Relaxed structures from a DFT study of interstitial O near the interface of amorphous HfO2 on amorphous InGa3Zn2O8

They can include metastable forms and reference structures, such as a clean host or a free molecule. Learned potentials proposed many of the starting structures, and made any amorphous part.

A periodic cell (Ga60Hf80In20O321Zn40, charge -1, net moment 1 μB), relaxed in HSE06:
521
Lattice="11 11 0 -11 11 0 0 0 25.96" pbc="T T T"
O -4.73 8.38 0.006
O 6.285 8.389 0.012
Ga 0.875 15.807 0.131
Ga 0.854 4.876 0.178
O 0.615 1.34 0.387
O 1.746 12.387 0.431
Ga -9.212 9.327 0.539
Ga 1.794 9.393 0.57
O 4.492 5.763 0.741
O -6.721 10.988 0.653
O 4.344 10.988 0.662
O 4.503 16.743 0.721
O 0.509 8.085 0.825
O 0.567 18.979 0.774
O -7.559 8.458 0.899
O 3.436 8.476 0.923
O -0.74 16.803 0.913
O -0.743 5.86 0.955
Zn -6.277 12.904 0.961
Zn 4.742 12.896 1.026
In -1.308 13.306 1.005
In -1.277 2.447 1.099
O 7.699 9.958 1.313
O -3.358 9.945 1.355
O 1.823 16.438 1.647
O 1.808 5.516 1.674
O -3.825 5.863 1.713
Zn 7.277 11.846 1.698
O -3.815 16.835 1.692
Zn 7.091 7.941 1.764
Zn -3.942 7.973 1.792
In -1.251 9.811 1.811
In 9.764 9.817 1.825
Zn -3.8 11.827 1.75
O -10.003 10.331 1.925
O 0.982 10.4 1.949
Ga -6.529 9.77 2.083
Ga 4.495 9.781 2.094
Ga -9.625 12.276 2.131
O 6.258 13.621 2.132
Zn -5.335 15.592 2.058
Zn 5.705 15.576 2.077
O -7.879 13.017 2.175
O -4.86 13.631 2.157
Ga 0.501 17.718 2.226
Ga 0.49 6.786 2.26
Ga 1.572 12.268 2.28
O -1.946 18.775 2.322
O 0.575 3.017 2.401
In 3.448 6.773 2.445
O -1.986 7.784 2.367
O 3.302 13.077 2.396
O 0.558 13.873 2.365
In 3.455 17.765 2.419
Ga -2.109 5.628 2.533
O -1.703 11.831 2.47
O 9.339 11.863 2.48
O -2.103 14.661 2.475
Ga -2.094 16.544 2.485
O -2.082 3.739 2.573
Zn 2.589 3.838 2.695
Zn 2.661 14.871 2.688
O -5.81 8.077 2.868
O 5.207 8.077 2.869
O -5.27 11.044 3.015
O 5.787 11.032 3.021
O 1.706 7.853 3.147
O 1.692 18.806 3.127
O 4.197 4.909 3.368
O -7.705 10.158 3.448
O 3.305 10.198 3.441
O 4.247 15.954 3.38
O -0.402 16.707 3.499
O -0.412 5.802 3.557
Zn -3.475 13.901 3.564
Zn 7.552 13.886 3.622
Ga -9.525 9.62 3.712
Ga 1.476 9.644 3.735
Zn -6.985 12.006 3.691
Zn 4.146 11.977 3.829
Ga 0.166 14.981 3.824
Ga 0.131 4.067 3.88
O -0.708 9.634 3.986
O -0.71 20.627 3.98
O -9.842 11.738 4.067
O 1.181 11.72 4.139
O -2.821 6.048 4.306
O -2.796 17.007 4.263
In -1.965 7.958 4.501
Ga -4.274 10.626 4.482
Ga 6.787 10.608 4.478
In -0.924 11.777 4.486
In 10.084 11.788 4.5
O 1.895 15.24 4.531
In -1.939 18.916 4.463
O 1.869 4.261 4.572
Ga -5.587 7.854 4.712
Ga 5.443 7.855 4.707
O 7.113 8.841 4.676
O -3.933 8.861 4.693
O 3.465 6.889 4.891
O 3.448 17.902 4.895
O -0.764 2.954 5.042
O -2.976 11.909 4.96
O 8.035 11.939 4.959
O -0.754 13.932 5.022
O -4.374 14.541 5.089
O 6.599 14.559 5.107
Ga 3.432 5.044 5.153
Ga 3.437 16.06 5.154
O -7.324 12.943 5.28
O 3.703 12.887 5.403
Ga -3.767 16.175 5.535
Ga -3.79 5.19 5.558
O 1.609 9.286 5.593
O 1.593 20.285 5.573
O -5.119 6.424 5.727
O 5.913 6.418 5.706
O -5.145 11.225 5.987
O 5.892 11.186 5.981
In -9.106 12.233 6.01
Ga 2.761 8.017 6.134
In 1.896 12.193 6.072
Ga 2.745 19.026 6.138
Zn -5.932 13.895 6.151
Zn 5.06 13.927 6.206
O -6.442 8.685 6.345
O 4.58 8.673 6.334
O -1.271 18.874 6.429
O -1.278 7.892 6.458
O -0.199 0.316 6.558
O -0.206 11.307 6.574
Zn 0.012 9.306 6.699
Zn -0.008 20.312 6.671
Ga -0.552 3.389 6.806
O 4.072 4.519 6.823
Ga -3.565 12.088 6.761
Ga 7.445 12.081 6.769
Ga -0.551 14.389 6.784
O 4.044 15.54 6.836
Ga -6.273 10.368 7.119
Ga 4.746 10.356 7.116
O 1.048 2.621 7.317
O -0.459 5.133 7.3
O -3.055 5.179 7.276
O 1.04 13.621 7.325
O -0.456 16.13 7.286
O -3.051 16.177 7.26
Zn -5.349 7.233 7.419
Zn 5.67 7.208 7.406
O 3.027 10.946 7.415
O -7.989 10.989 7.382
O -1.908 2.318 7.583
Ga -1.879 6.602 7.62
O -4.684 13.316 7.569
O -1.914 13.325 7.565
O 6.325 13.304 7.579
Ga -1.875 17.6 7.608
O 2.055 7.418 7.719
O 2.037 18.426 7.719
O 8.308 10.748 7.795
O -2.711 10.762 7.805
O -3.602 7.641 8.232
O 7.409 7.636 8.226
Ga 9.913 11.637 8.199
Ga -1.104 11.651 8.197
Zn 0.925 5.893 8.281
Zn 0.924 16.885 8.277
O -5.237 10.381 8.618
O 5.78 10.379 8.616
In -3.311 3.598 8.68
O 0.42 9.78 8.675
In -3.309 14.6 8.67
O 0.399 20.799 8.658
Ga 4.216 4.661 8.756
Ga 4.199 15.671 8.774
O 4.551 6.645 8.883
O -6.459 6.659 8.896
Ga -3.557 9.406 8.859
Ga 7.449 9.4 8.856
Ga -8.809 10.331 8.899
Ga 2.205 10.308 8.934
Zn 1.784 2.648 9.018
Zn 1.776 13.653 9.025
O -0.804 6.886 9.212
Zn -5.53 12.542 9.184
Zn 5.475 12.528 9.187
O -7.226 13.875 9.153
O 3.771 13.873 9.153
O -0.802 17.886 9.202
Ga 2.857 7.373 9.456
O 6.01 15.635 9.548
Ga 2.847 18.387 9.451
O 2.375 5.456 9.598
O -7.553 9.175 9.587
O 3.462 9.154 9.622
O -4.981 15.631 9.552
O 2.371 16.458 9.598
Ga -0.276 8.678 10.02
O -9.047 11.772 9.969
O 1.955 11.771 9.973
O -1.1 11.986 10.027
O 9.905 11.983 10.031
Ga -0.277 19.682 10.011
O -2.05 9.309 10.128
O 8.95 9.307 10.128
O -3.822 13.056 10.091
O 7.179 13.051 10.098
In -4.677 6.635 10.192
In 6.321 6.632 10.194
O -2.134 4.153 10.443
O -2.133 15.155 10.436
O -4.571 8.828 10.483
O 6.431 8.819 10.483
O 1.336 7.814 10.607
O 1.334 18.824 10.6
Ga -1.445 5.859 10.68
Ga -6.132 9.888 10.664
Ga 4.878 9.878 10.688
Ga -1.444 16.861 10.672
O 1.131 3.142 10.757
O -6.175 11.708 10.773
O 4.827 11.698 10.772
O 1.12 14.146 10.759
Ga -2.691 11.941 11.015
Ga 8.313 11.933 11.015
Zn -10.515 11.442 11.132
Zn 0.481 11.449 11.131
O -2.855 6.848 11.169
In -7.691 12.995 11.21
In 3.317 12.994 11.204
O -2.854 17.846 11.166
Ga 1.846 4.801 11.402
Ga 1.841 15.8 11.409
Zn -3.753 14.481 11.562
Zn 7.256 14.471 11.571
O 3.535 4.015 11.699
O -0.02 5.318 11.685
Ga -3.044 8.806 11.679
Ga 7.957 8.797 11.68
O 3.533 15.016 11.693
O -0.024 16.328 11.688
O -5.904 6.668 11.872
O 5.091 6.669 11.872
O 0.099 9.601 11.851
O 0.095 20.6 11.85
In -0.706 3.141 12.037
In -0.713 14.151 12.043
O -3.3 10.688 12.207
O 7.7 10.679 12.205
O -6.465 9.377 12.38
O 4.555 9.383 12.407
Ga 4.724 5.056 12.535
Ga 1.14 8.032 12.495
O -2.63 13.107 12.498
O 8.377 13.095 12.5
Ga 4.725 16.055 12.53
Ga 1.141 19.037 12.492
O -0.001 1.287 12.815
O 2.113 6.315 12.822
O -0.004 12.296 12.813
O 2.114 17.323 12.817
O 2.817 11.945 12.916
O -8.178 11.953 12.93
O -4.776 15.114 12.976
O 6.215 15.099 12.969
Zn 5.705 8.049 13.205
Zn -5.298 8.06 13.19
O 1.274 3.71 13.337
O 1.28 14.723 13.333
O -0.403 7.403 13.398
O -3.391 8.241 13.364
O 7.612 8.232 13.366
O -0.4 18.413 13.406
Zn -0.601 10.423 13.466
Zn 10.4 10.416 13.47
Zn -7.53 10.225 13.624
Zn 3.464 10.225 13.632
O -1.292 4.203 13.8
O -1.29 15.211 13.809
Hf 0.256 5.519 13.864
Hf 0.257 16.528 13.87
O 2.117 19.624 14.047
Hf 1.566 1.933 14.114
O 2.114 8.614 14.055
Hf -3.576 11.804 14.095
Hf 7.423 11.79 14.092
Hf 1.576 12.941 14.103
O 4.302 5.243 14.378
O 4.306 16.248 14.374
Zn -2.079 7.455 14.536
Zn -2.071 18.464 14.545
Hf 3.179 6.924 14.719
O -2.058 10.692 14.726
O 8.942 10.681 14.73
O -5.264 13.029 14.72
O 5.742 13.012 14.716
Hf 3.187 17.934 14.708
O 4.922 7.93 14.978
O -6.075 7.951 14.966
Hf 5.739 15.007 15.043
O -10.453 10.813 15.063
O 0.554 10.81 15.051
Hf -5.257 15.02 15.052
O -4.864 10.624 15.276
O 6.143 10.604 15.272
O -2.52 13.139 15.334
O 8.477 13.128 15.331
O 1.66 5.671 15.361
O 1.662 16.695 15.361
O -7.685 10.584 15.52
O 3.308 10.579 15.525
O -7.975 13.446 15.506
O 3.043 13.436 15.49
O -3.667 5.05 15.565
O -0.924 5.95 15.6
O -3.672 16.06 15.594
O -0.92 16.955 15.612
O 0.408 13.212 15.745
O 0.395 2.211 15.762
Hf -1.863 4.085 15.799
Hf -1.86 15.095 15.81
Hf -1.041 11.86 16.104
Hf 9.945 11.854 16.112
Hf -6.398 11.996 16.119
Hf 4.625 11.97 16.126
O -3.048 7.901 16.16
Hf -9.416 9.464 16.153
Hf 1.574 9.458 16.152
O -3.036 18.896 16.168
Hf 6.166 8.849 16.448
Hf -4.835 8.868 16.442
O 2.689 7.667 16.606
O 2.712 18.69 16.594
O -0.008 8.111 16.702
O 0 19.123 16.712
O -5.593 14.942 17.035
O 5.426 14.948 17.024
O -0.046 4.135 17.056
Hf 0.677 6.209 17.071
Hf 1.843 13.997 17.143
O -0.039 15.12 17.053
Hf 0.682 17.209 17.083
Hf 1.82 3.007 17.158
O -5.522 7.181 17.539
O -0.877 10.383 17.48
O 10.089 10.396 17.514
O 5.482 7.186 17.567
O -5.081 12.193 17.63
O 5.985 12.205 17.609
O -2.556 4.292 17.698
Hf -1.866 8.502 17.746
O -2.559 15.273 17.713
Hf -4.15 5.63 17.796
Hf -4.159 16.615 17.82
Hf -1.865 19.494 17.761
O -1.477 1.857 17.879
O -6.052 9.69 17.943
O -3.508 9.706 17.913
O 4.933 9.725 17.902
O 7.482 9.675 17.922
O -8.841 10.123 17.876
O 2.184 10.059 17.887
O -1.475 12.823 17.878
O -7.522 12.89 17.894
O 3.531 12.88 17.872
O 2.16 4.85 18.019
O 2.183 15.848 17.99
Hf -7.319 8.071 18.44
Hf 3.658 8.111 18.452
O 1.081 12.762 18.508
O 1.028 1.794 18.558
O -2.765 6.861 18.679
O -2.77 17.837 18.693
Hf -5.743 13.831 18.811
Hf 5.307 13.838 18.8
Hf -0.949 3.673 18.9
O -0.253 5.799 18.904
Hf -0.941 14.636 18.897
O -0.256 16.763 18.901
O 1.648 7.563 19.033
O 1.651 18.511 18.978
Hf -4.608 10.926 19.249
Hf 6.429 10.945 19.228
Hf -0.95 11.393 19.25
Hf -8.351 11.51 19.322
Hf 2.711 11.493 19.29
Hf 10.082 11.453 19.253
O -4.916 15.743 19.437
O 6.078 15.78 19.403
O -0.883 8.488 19.558
O -0.874 19.409 19.559
O 3.819 6.458 19.671
O 3.831 17.453 19.671
O -4.11 13.085 19.804
O 6.941 13.105 19.805
Hf 1.761 5.671 19.929
Hf 1.776 16.617 19.913
O -6.406 11.941 19.997
O 4.669 11.925 19.963
O -7.753 9.412 20.084
O 3.29 9.443 20.1
O -10.226 10.765 20.143
O -2.657 10.815 20.138
O 0.785 10.817 20.147
O 8.386 10.81 20.122
O -2.161 4.542 20.241
O 0.705 3.939 20.326
O 0.75 14.885 20.262
O -2.143 15.501 20.27
Hf -1.553 6.518 20.444
O -1.103 13.062 20.421
O 4.226 14.442 20.423
O -6.829 14.454 20.436
Hf -1.545 17.48 20.446
O -1.145 2.108 20.47
Hf 0.954 19.762 20.519
Hf 0.923 8.821 20.573
O 6.171 9.743 20.93
O -4.87 9.767 20.964
O 2.431 12.618 21.04
O -8.689 12.636 21.124
Hf 4.701 5.339 21.192
Hf 4.744 16.319 21.171
O 0.385 6.828 21.287
O -2.933 7.72 21.326
Hf -3.456 14.29 21.275
Hf 7.624 14.27 21.3
O 0.4 17.766 21.263
O -2.918 18.678 21.344
Hf 0.604 13.233 21.457
Hf 0.528 2.353 21.562
O 2.652 16.575 21.736
O 2.63 5.634 21.756
Hf 8.129 9.625 21.81
Hf -6.633 9.053 21.853
Hf 4.39 9.063 21.872
Hf -2.831 9.663 21.86
O -0.699 20.483 21.933
O -4.359 4.918 21.965
O -5.703 7.188 22.005
O 5.289 7.188 22.014
O -0.739 9.552 21.972
Hf -6.841 13.017 21.997
Hf 4.227 13.001 21.997
O -4.408 15.921 21.995
O 2.271 19.417 22.136
O 2.284 8.467 22.156
O -1.874 5.709 22.434
O -6.855 10.967 22.505
O 4.279 10.963 22.524
O -4.841 13.16 22.491
O 6.246 13.154 22.51
O -1.901 16.674 22.497
Hf -3.762 6.693 22.924
O -2.384 13.792 22.91
O -6.815 14.985 22.899
O 4.268 14.98 22.875
O -2.305 2.85 22.965
O 0.594 11.849 23.024
Hf -3.778 17.685 22.957
Hf 1.608 6.818 23.091
O 0.389 14.407 23.057
Hf 1.621 17.745 23.064
O 0.414 0.957 23.243
O 0.449 3.512 23.16
O -3.753 8.705 23.516
O 7.185 8.724 23.473
O 8.7 10.731 23.501
O -2.343 10.806 23.558
Hf -1.333 15.306 23.834
Hf -0.307 21.145 23.753
Hf -1.391 4.435 23.912
Hf -0.315 10.268 23.885
O 3.169 12.705 23.905
O 0.31 19.175 23.947
O 0.274 8.252 23.977
O -6.725 8.929 23.999
O 4.31 8.944 24.017
O -7.869 12.718 24.032
O 3.088 6.39 24.412
Hf -3.952 13.195 24.382
Hf 7.084 13.207 24.423
O 3.097 17.371 24.39
O 0.309 5.817 24.518
O -5.208 5.977 24.453
O 5.771 5.968 24.477
Hf -7.103 10.861 24.539
O 0.274 16.749 24.474
Hf 3.903 10.888 24.559
O -4.994 11.305 24.625
Hf 1.213 13.088 24.608
Hf 1.239 2.209 24.676
O -2.491 6.475 24.695
O 6.098 11.314 24.688
O -2.575 17.64 24.747
Hf 4.114 4.514 24.774
Hf 4.119 15.473 24.752
O 1.965 10.178 24.903
O -9.115 10.267 24.946
O -2.997 3.917 25.1
Hf 7.502 9.948 25.138
O -2.945 14.894 25.057
Hf -3.544 9.976 25.172
Hf -6.373 7.453 25.333
O 2.303 14.85 25.325
Hf -0.835 7.378 25.396
Hf 4.622 7.486 25.361
O -5.608 14.03 25.388
O 5.382 13.992 25.411
Hf -0.821 18.332 25.377
O -0.345 3.521 25.549
O 2.315 3.841 25.479
O -0.209 11.812 25.518
O -1.373 20.404 25.523
O -1.512 9.333 25.559
O -0.28 14.415 25.552
Zn -3.821 5.496 25.807
Zn -3.783 16.458 25.782
O -2.979 12.262 25.931
O 8.22 12.294 25.893
